DFT results

[hybrid DFT (HSE06)] Nb2Pb in I4/mmm, #139: density of states N(E) averaged over approximately EF ± 0.2 eV = 0.303 states/eV per atom, mean Fermi velocity ⟨vF⟩ = 5.341 10⁵ m/s, shear modulus (VRH average) = 82.51 GPa, Young's modulus E in the Hill approximation = 210.7 GPa, single-crystal elastic constant C11 = 249.2 GPa, single-crystal elastic constant C12 = 119.7 GPa